Simulation summary

| compound | space group | system | functional | remark | formation enthalpy [eV] |
|---|---|---|---|---|---|
| triclinic Cr2MnSe4 | P-1 | neutral chromium-on-manganese antisite defect, supercell size: 28 atoms, reference: pure elements | HSE06 hybrid DFT | doubtful: it includes the strain energy of another functional's geometry | 0.39 |
| Ta3W3Mo | Cm | neutral Mo vacancy, 28-atom cell, from the pure elements | HSE06 hybrid DFT | doubtful: it includes the strain energy of another functional's geometry | 4.38 |